## Ta<sub>2</sub>N (#162), Sb diffusion by exchange with a vacancy, on Ta's site, paired with a vacancy of Ta
DFT (r2SCAN) results
remark: not checked against measurements; the host rearranges differently round the pair and the lone vacancy
impurity–vacancy binding energy (positive if attractive): 1.52 eV